First-principles data

compound & space group & system & method & remark & result \\
\hline
gaseous Ta(NtBu)(OH)3⁺ & - & doublet, cation of: (tert-butylimido)trihydroxotantalum & ωB97X-D3(BJ) & - & internuclear separation R(Ta–N) 1.884 angstrom; distance from the Ta centre to the nearest ligand O atom 1.841 angstrom; longest Ta–O distance from the central atom to a ligand 1.854 angstrom; θ$_{min}$(N–Ta–O) 106 deg; largest N–Ta–O bond angle 111 deg; narrowest O–Ta–O angle 108 deg \\
polar orthorhombic (Pca21) Hf$_{0.75}$Zr$_{0.25}$O$_{2}$ with Sr on 3.12% of the cation sites and compensating vacancies on 1.56% of the O sites & - & unstressed, one Hf$_{23}$Zr$_{8}$SrO$_{63}$ special quasi-random structure, single-domain, long axis labelled 1, positive 3 along the polarization relative to the fluorite parent phase & DFT (PBEsol) & not checked against measurements & piezo coefficient d33 -2.2 pm/V; piezo coefficient d31 -2.0 pm/V; piezo coefficient d32 -2.7 pm/V; piezo coefficient d15 -2.7 pm/V; piezo coefficient d24 7.3 pm/V; film piezoelectric modulus d33,f under substrate clamping, along c -3.77 pm/V \\
bixbyite indium sesquioxide & - & gallium incorporated on the indium sublattice, charge +1, spin 1/2, on the In site with 6 O at a mean 2.18 Å, about C1 symmetry, nucleus: In with 6 O at 2.11 to 2.34 Å, 2.34 Å from the atom with the most spin & PBEsol on HSE06 geometries & the isotropic part lacks core polarization & isotropic hyperfine coupling constant a$_{iso}$ for ¹¹⁵In -40.7 MHz; b(¹¹⁵In) (A∥ = a + 2b) -1.67 MHz \\
monoclinic HfO2 & P21/c & N on O's site next to interstitial H, charge 0, at a 3-fold site of O, C1 symmetry, atom: the defect's H, with 1 N and 2 Hf as neighbours & DFT (r2SCAN) & - & maximum eigenvalue of the atom's 3×3 on-site Hessian block (all other atoms frozen) 39.9 eV/Å²; on-site force constant along the intermediate principal axis (all other atoms fixed) 2.86 eV/Å²; self-force constant along the softest principal axis with the rest of the lattice frozen 1.65 eV/Å²; decrease in harmonic zero-point energy on replacing hydrogen with deuterium 85 meV \\
isolated neutral Xe–Hg atom pair & - & lab energies for Xe on stationary Hg, classical scattering off the repulsive wall of the lowest electronic state found & scalar-relativistic r2SCAN & not checked against measurements & S$_{n}$ at 165 eV 484 eV Å²; S$_{n}$ at 496 eV 948 eV Å²; S$_{n}$ at 1655 eV 1840 eV Å²; S$_{n}$ at 4964 eV 3080 eV Å² \\
fcc metallic lithium & - & - & RPBE & not checked against measurements & specific Sharvin conductance, (001) plane 0.749 ×10¹⁵ S/m²; specific Sharvin conductance, (110) plane 0.795 ×10¹⁵ S/m²; specific Sharvin conductance, (111) plane 0.779 ×10¹⁵ S/m²; ⟨G/A⟩ in the ballistic limit, averaged over all plane normals 0.777 ×10¹⁵ S/m² \\
Re(0001) with a terrace F coverage of 3.8 nm⁻² & - & etch step *ReF5 + *F → ReF6(g) (the Re is an adatom, and takes F from the terrace), in-plane supercell area: 1.05 nm2 & r2SCAN+rVV10 & not checked against measurements; the open-shell product is less sure; the product is barely a minimum & ΔE$_{des}$ of the gaseous product 2.32 eV \\
gas-phase reaction Rh(acac)(cod) → Rh(cod) + acac & - & acac: acetylacetonato, cod: 1,5-cyclooctadiene & a collision-limit estimate on ωB97M(2)//PBE0-D3(BJ) & not checked against measurements & log10 of the upper-bound first-order rate constant (s⁻¹) in the high-pressure limit at 200 °C -27.6; log10 of the upper-bound first-order rate constant (s⁻¹) in the high-pressure limit at 300 °C -19.0; log10 of the upper-bound first-order rate constant (s⁻¹) in the high-pressure limit at 400 °C -12.9 \\
niobium substituted on the hafnium site at the 180° domain wall on (100) in ferroelectric Pca2_1 HfO$_{2}$ & - & wall without tetragonal-mode reversal or polar-layer shift, one q = +1 defect per 51 Å² of wall, located at (0, 0, 0) in the non-polar parent cell & r2SCAN on r2SCAN+rVV10 geometries & not checked against measurements; the fixed cell favours places midway through a step; uncorrected for its images' field, which can attract the wall & defect-to-DW binding energy (positive means attraction) 0.074 eV \\
substitution step from [TaF$_{4}$(OH)$_{2}$]⁻ to [TaF$_{5}$(OH)]⁻ in water (HF consumed, H$_{2}$O released) & - & - & ωB97M-V/SMD//B3LYP-D4 with 12 explicit outer waters & not checked against measurements, and ωB97M-V/SMD's mean absolute error on binding constants is 1.8 log units & log K$_{eq}$ at 25 °C 3.5; standard reaction Gibbs energy at 25 °C -19.9 kJ/mol \\
S substituting for Si at the coincidence interface of tetragonal WSi2(110) with Si-terminated 3C-SiC(111) & - & one solute per 0.71 nm² of interface, lattice-matched at 4:9 surface cells with a 0.2° twist, mismatch strain of -1.7% and -2.5% taken up by SiC & DFT (r2SCAN) & not checked against measurements; an idealized interface, with no sites tried inside the SiC; includes a transfer of charge that parted faces wouldn't have & E$_{seg}$^surf for solute left on SiC after separation (reference: substitutional site in bulk WSi$_{2}$, negative if bound) -3.69 eV \\
polar orthorhombic HfO$_{2}$ (space group 29) with a cation-site Ce fraction of 3.12% & - & stress-free, Hf$_{31}$CeO$_{64}$ SQS supercell, one configuration & DFT (r2SCAN) & not checked against measurements & polycrystalline bulk modulus in the Hill approximation 220 GPa; G$_{VRH}$ 115 GPa \\